Simulation summary

* CuAgIn2S4 (P-4m2), 1 + 1 superlattice: MACE-MPA-0+D3(BJ) (machine-learned potential) V/N 22.7 Å^3/atom
* ZrCl, sheet: PBE+D2 (remark: doubtful: it includes the strain energy of another functional's geometry) enthalpy of formation -1.31 eV per atom
* Ni₂FeMn (I4/mmm): PET-OMat-S (machine-learned potential) compression modulus 94 GPa
* BiAsSe₂Te, two-dimensional structure: PBE+D3(BJ) enthalpy of formation -0.15 eV per atom
* PtPdTe4 (P2/m): PBEsol enthalpy of formation -0.39 eV per atom
* ordered W₀.₅Mo₀.₅S₂ (P6̄m2): PBE+D3(BJ) enthalpy of formation -0.99 eV per atom
* CoFe₂Ni (P6̄m2): revPBE density of states within about 0.4 eV of the Fermi energy 1.148 states/eV per atom, spin polarisation near the Fermi level -61.31 %, highest spin moment of any atom 2.593 μ_B
* ScSbSe₂Te, two-dimensional structure: HSE03 calculated E_g 0.89 eV
* CrPCl, two-dimensional structure, bilayer, one layer rotated by 180°, P directly above P: r2SCAN+rVV10 magnetic moment 0.67 μ_B/atom
* CuAgTi₂ (P4mm): MACE-MPA-0 (machine-learned potential) V/N 15.9 Å^3/atom
* hafnium disulphide, two-dimensional structure, bilayer, 180° twist, S on top of Hf: PBE+D3(BJ) electron affinity χ 5.19 eV
* In3GaTe2S2 (P3m1): PBE+D3(BJ) enthalpy of formation -0.42 eV per atom
* ordered Sn₀.₅Ge₀.₅Se₀.₅Te₀.₂₅S₀.₂₅ (Pm), superlattice with a 1 + 1 repeat: optB88-vdW electron effective mass m* 0.26 m_e
* BiSbSeTe2, sheet, two layers, parallel, Te over Se: r2SCAN+D3(BJ) unit cell dimension a 4.240 Å, mean distance to the closest neighbouring atom 3.011 Å, height difference Δz between the highest and lowest atoms 17.38 Å, centre-to-centre interlayer spacing 10.24 Å
* CdSnSeS (R3̄m), superlattice with a 4 + 4 repeat: PET-OMat-S (machine-learned potential) enthalpy of formation -0.45 eV per atom
* Bi2Se2Te, sheet, two layers, parallel, Se over Te: PET-OMat-S+D3(BJ) (machine-learned potential) bilayer binding energy 0.340 J m⁻²